DFT results

DFT-r2SCAN predicts that a nickel substitutional on platinum (Ni_{Pt}) in PtPd6Ag (space group P4/mmm, no. 123) (1-in-4 replacement) (remark: doubtful) has a total spin magnetic moment of the cell of 9.986 μ_B. DFT-r2SCAN predicts that a platinum substitutional on nickel (Pt_{Ni}) in NiC2N2S2 (space group C2/m, no. 12) (1-in-4 replacement) has a total spin magnetic moment of the cell of 6 μ_B and a largest atomic spin magnetic moment of 1.464 μ_B.